{"compound": "Sn8AuNi", "space_group": "C222, No. 21", "system": "under uniaxial strain of -2.25% in the [010] direction", "method": "MACE-MPA-0 (machine-learned potential)", "energy relative to the unstrained cell [meV/atom]": 2.254, "uniaxial stress, positive in tension [GPa]": -1.293}
{"compound": "VInC2", "space_group": "R3m, No. 160", "system": "+4.5% (11-20) biaxial strain, out-of-plane dimension fixed", "method": "PET-OMAD-S (machine-learned potential)", "energy relative to the unstrained cell [meV/atom]": 51.72, "mean in-plane stress, positive in tension [GPa]": 12.20}